First-principles data

Crystal & Case & Method & Remark & Result \\
\hline
phosphorus-doped 2H-WSe2 (P63/mmc) at a doping level of 3.2×10²⁰ atoms/cm³ (1% Se-site substitution) & layered bulk crystal, periodic neutral dopants, pristine r2SCAN+rVV10 cell, no SOC & TASK on r²SCAN+rVV10 geometries & the same calculation in HSE06 missed its lab check & computed hole-induced band gap change in the pristine host (jellium model, equal carrier density) 0.002 eV \\
Ca-doped GaAs (F-43m, 6.9×10²⁰ cm⁻³, 3.12% of Ga sites substituted) & periodically repeated neutral dopants, lattice constants fixed at the undoped r2SCAN values, no SOC & LAK on r²SCAN geometries & the same calculation in HSE06 missed its lab check & computed hole-induced band gap change in the pristine host (jellium model, equal carrier density) 0.000 eV; optical band gap widening (undoped host, same hole concentration, jellium background) 0.414 eV; optical effective mass of the undoped host with the same number of holes in a jellium background 0.427 m₀; ħω_p (unscreened, undoped host with jellium background, equal hole density) 1.49 eV \\